First-principles data

Q: What does PBEsol ΔSCF on r²SCAN+rVV10 geometries give for an O atom (in C4H10AlO; bonded to C and Al, and to Si of the surface) of reacted AlMe2(OiPr) (split into C4H10AlO (on Si) and CH3 (on Si)) on clean Si(100)-p(2×2) surface with asymmetric dimers (adsorbate coverage of 0.85 per nm²) (remark: its lab check passed, but had no case like this; other products may be lower)?
A: The O 1s BE (vs. E<sub>vac</sub> of the adsorbate-free surface, one-point calibration to experiment) is 538.15 eV.

Q: What does r²SCAN+rVV10 give for the reaction BuCCH → C6H10* (in which its C bonds to the surface's N; BuCCH = 1-hexyne) on clean TiN(100) surface (1.16 nm² supercell) (remark: not checked against measurements)?
A: The reaction energy before product desorption, relative to the separated reactants is -1.01 eV.

Q: What does HSE06//r²SCAN+rVV10 give for the removal of one surface atom as MoO3(g) on single layer of MoS<sub>2</sub> in which 5.7 sulfur atoms per nm² have each been exchanged for 2 O (1.40 nm² surface cell) (remark: not checked against measurements; a rebuilt layer, which a real surface needn't reach; an upper bound)?
A: The ΔE<sub>rem</sub> (minimum over sites found, any ligands supplied by the surface) is 6.38 eV.

Q: What does PBEsol give for orthorhombic Cu<sub>2</sub>SnTe<sub>3</sub> (Imm2) (DFT-r2SCAN optimised structure, a<sub>0</sub> < c<sub>0</sub> < b<sub>0</sub>) (remark: without dispersion, so weakly bound layers or chains may lie too far apart; it has a gap, or nearly one, in some functional, so may be no metal)?
A: The ballistic conductance per unit area across the (001) plane is 0.0508 ×10¹⁵ S/m², the ballistic conductance per unit area across the (100) plane is 0.0658 ×10¹⁵ S/m², the ballistic conductance per unit area across the (010) plane is 0.0376 ×10¹⁵ S/m², the ballistic conductance per unit area across the (110) plane is 0.0637 ×10¹⁵ S/m², the ballistic conductance per unit area across the (101) plane is 0.0630 ×10¹⁵ S/m² and the ballistic conductance per unit area across the (011) plane is 0.0515 ×10¹⁵ S/m².

Task: estimate the PBEsol on HSE06 geometries result for a vacancy of Si in α-quartz SiO2 (P3221) (charge -1, spin 1/2, about C1 symmetry, nucleus: Si with 4 O at 1.61 to 1.64 Å, 1.64 Å from the atom with the most spin) (remark: this charge is never the stable one).
Answer: net unpaired spin inside the atomic Voronoi polyhedron 0.000 electrons

Task: estimate the CCSD(T) with measured sublimation enthalpies and rev-vdW-DF2's formation energy of the solid result for the reaction Nb(CH3O)5(g) + Si2Cl6(g) + 1/2 H2(g) → NbSi2(s) + 5 HCHO(g) + 6 HCl(g).
Answer: reaction enthalpy ΔH at T = 298 K 10.06 eV

Q: What does PBEsol ΔSCF on r²SCAN+rVV10 geometries give for a surface Ir atom (bonded to 9 Ir, and to C of the adsorbate; 0.1 Å above the adsorbate-free surface's top heavy atom; one of 3 alike) beside the adsorbed product of the step Pt(MeCp)Me3 → Pt(MeCp)Me2* + Me* on Ir(111) (clean surface) (adsorbate coverage of 0.98 per nm²) (remark: its lab check passed, but had no case like this; the product may have lower forms)?
A: The E<sub>B</sub>(Ir 4f7/2) (E<sub>F</sub> = 0, calibrated to one experimental line) is 60.52 eV and the Ir 4f7/2 relative binding energy (substrate line set to zero) is -0.29 eV.

Q: What does rev-vdW-DF2 give for an ordered monolayer of the aminosilane C22H49NSi (O-H* + R-SiMe2(NMe2) → O-SiMe2R* + HNMe2, R = octadecyl) on hydroxyl-terminated α-Al<sub>2</sub>O<sub>3</sub>(0001) (bridging OH, 15.3 nm⁻²) (2.56 molecules/nm², 2 per cell)?
A: The number of gauche defects in the chains is 0 per cell, the ⟨N<sub>bonds</sub>⟩ (molecule–surface) is 1 per molecule and the avg. bond length, adsorbate Si to substrate O is 1.67 Å.

Task: estimate the PBEsol result for a rutile cell of 8 TiO<sub>2</sub> formula units in which zirconium replaces 5 of the titanium atoms (one special quasirandom structure, stress-free, Imm2 symmetry, parent rutile axes with a ≤ b) (remark: the same calculation in PBEsol on the r2SCAN+rVV10 structure missed its lab check).
Answer: ε<sub>∞</sub> along a 5.49, optical dielectric constant along the b axis 5.49 and electronic (ion-clamped) permittivity along c 6.41

Task: estimate the optB88-vdW//rev-vdW-DF2 result for CH<sub>3</sub>CC* on Mo(111) (remark: the same calculation in rev-vdW-DF2 missed its lab check).
Answer: ΔE<sub>f</sub> [CH<sub>4</sub>(g)/H<sub>2</sub>(g) reference] 2.02 eV

Q: What does PBE0-D3(BJ)//ωB97X-D3(BJ) give for the gas-phase dissociative electron attachment e⁻ + ZrEtCl3 → ZrCl3⁻ + C2H5 (remark: not checked against measurements; a ground state's spin is unsure)?
A: The thermochemical threshold E<sub>th</sub>(0 K) is 1.46 eV.

Q: What does r²SCAN+rVV10 give for the reaction Ga(CH3)* + F* + Al(CH3)3(g) → Ga(CH3)2* + AlF(CH3)2(g) at a top Ga atom (originally bonded to 5 F) on fivefold site of GaF<sub>3</sub>(01-12) (2.01 nm² surface cell) (remark: not checked against measurements; a state may be metastable)?
A: The reaction energy for uptake of the ligand is -0.22 eV.

Task: estimate the LC-ωPBE result for a Ge dangling bond (back-bonds to two Ge and one Si) near the interface of SiO<sub>2</sub> on strain-relaxed Si<sub>0.25</sub>Ge<sub>0.75</sub>(001) (0.5 Å into the Si0.25Ge0.75 from interface 2, total charge 0, reaction: Ge• + H2O → Ge-OH + H) (remark: one path at one site in one model; the released atom ends up bonded, not free; not checked against measurements).
Answer: E<sub>a</sub> (forward) 1.68 eV, reverse barrier 1.07 eV and energy of the final state relative to the initial state 0.61 eV

Q: What does r2SCAN give for magnesium and titanium co-doped AlN, hexagonal BN-like polymorph with planarity enforced, 4.17% and 4.17% of cation sites respectively (no applied stress, one SQS realization with cell contents Al<sub>44</sub>Mg<sub>2</sub>Ti<sub>2</sub>N<sub>48</sub>) (remark: not checked against measurements)?
A: The ΔE relative to wurtzite is 186.3 meV per formula unit.

Task: estimate the PBE0-D3(BJ)/SMD//B3LYP-D4 result for the breaking of the Si-N bond by H<sub>2</sub>PO<sub>4</sub>⁻(aq) in SiN_x modeled as the cluster Si(OH)<sub>3</sub>-N(SiH<sub>3</sub>)<sub>2</sub> (3 additional explicit waters, etchant concentration 1 mol/L, associative mechanism, alternative to the lowest-energy path located) (remark: this method missed its lab check; ωB97M-V's Si-N barriers are far below those from measured etch rates).
Answer: Gibbs energy of activation at 25 °C taken as the largest increase from the reactants or any preceding minimum 66.0 kJ mol⁻¹

Task: estimate the ωB97X-D3(BJ) result for gaseous Rh(dmae) (name: (2-dimethylaminoethoxo)rhodium) (remark: a ground state's spin is unsure).
Answer: Hirshfeld charge q(Rh) 0.15 e and Hirshfeld charge on the 2-dimethylaminoethoxo ligand -0.15 e

Q: What does RPBE//rev-vdW-DF2 give for the reaction Al(CH3)2* + ScI3* → Al(CH3)2I* + ScI2* on Al/Sc-terminated Al3Sc(111) (remark: the saddle is only one stage's, and another may be higher; the barrier may be too low, as DFT didn't follow the whole path; DFT didn't follow the whole path; the top lies below the separated reactants or products)?
A: The activation energy relative to the separately adsorbed reactants is 0.68 eV.

Task: estimate the PBE0-D3(BJ) on r²SCAN+rVV10 geometries result for the reaction B-N + HF → B-F + H-N of one molecule with one B-N bond in H-containing amorphous SiBCN (8 at.% H, simulated as Si<sub>28</sub>B<sub>24</sub>N<sub>54</sub>C<sub>8</sub>H<sub>10</sub>) (at one typical 1.46 Å bond of the attacked BN3 unit, leaving N shared by 1 B and 2 Si, its other bonds at 81° and 83° to this one) (remark: the glass is a bond-switching model; this glass's gap and easiest reactions may be those of defects; the highest of 2 saddles; a higher saddle may lie on the way).
Answer: computed band gap E<sub>g</sub> at Γ for the transition structure 4.11 eV

Task: estimate the r²SCAN + a Boltzmann size-effect model result for tetragonal YCo<sub>2</sub>B<sub>2</sub> (I4/mmm) (single-crystalline, (101) top surface, in-plane current with I ⟂ [010], specularity parameter p = 0 at all surfaces) (remark: not checked against measurements; its bulk resistivity comes from a calculation that missed its lab check).
Answer: 295 K resistivity of a square nanowire, 5 nm × 5 nm cross-section 30.4 uOhm cm, 295 K resistivity of a square nanowire, 10 nm × 10 nm cross-section 20.2 uOhm cm and 295 K resistivity of a square nanowire, 20 nm × 20 nm cross-section 14.9 uOhm cm

Q: What does r²SCAN + Boltzmann transport with a constant mean free path give for orthorhombic BaIrIn<sub>4</sub> (Pmma) (r2SCAN-optimized geometry with lattice parameters b < c < a) (remark: this method missed its lab check)?
A: The ordinary Hall coefficient for B ∥ a and ω<sub>cτ</sub> ≪ 1 at 295 K (R<sub>H</sub> < 0 for electrons) is 7.80 ×10⁻¹⁰ m³/C, the ordinary Hall effect (OHE) coefficient in a weak b-axis magnetic field at 295 K (negative for electrons) is 14.7 ×10⁻¹⁰ m³/C, the low-field ordinary Hall coefficient R<sub>H</sub> at 295 K for B ∥ c is 9.47 ×10⁻¹⁰ m³/C and the ordinary Hall coefficient R<sub>0</sub> in the weak-field limit at 295 K, averaged over directions (negative for electron-like carriers) is 10.7 ×10⁻¹⁰ m³/C.

Task: estimate the RPBE//rev-vdW-DF2 result for the reaction RuO(Cp)* → RuO* + (Cp)* on Ru(0001) (remark: this method puts whole depositions too far uphill).
Answer: energy of reaction with all species adsorbed separately 0.09 eV

Task: estimate the r2SCAN result for an In atom (bonded to 6 O at 2.09 to 2.59 Å) in reduced-density amorphous InGaZnO<sub>4</sub> (ρ = 5.53 g cm⁻³) (quenched structure 4, no defects) (remark: such values missed their lab check, which had only other elements; a learned potential made the glass).
Answer: ¹¹⁵In quadrupolar coupling constant C_Q -189 MHz and η<sub>Q</sub> 0.38

Q: What does PBE0-D3(BJ) give for the gas-phase reaction Sr(C5Me5)2 + HF → Sr(C5Me5)F + C5Me5H (remark: not checked against measurements; the saddle lies below the separated products; the reactants first form a complex; the barrier from the reactants' complex may be much higher)?
A: The one-step activation enthalpy at 298 K relative to the separated reactants is -56.3 kJ mol⁻¹ and the S(TS) − ΣS(separated reactants) at 298 K and 1 bar, one step is -144 J/(mol K).

Q: What does scalar-relativistic r²SCAN give for the B–V pair (neutral atoms, isolated) (lowest-energy spin-unrestricted solution found)?
A: The net number of unpaired electrons at 1.4 Å is 2, the net number of unpaired electrons at 1.5 Å is 2 and the net number of unpaired electrons at 1.6 Å is 2.